Computed values

* ZrHfGe2O8 in Pm: RPBE (remark: doubtful) conduction-band effective mass 1.50 m0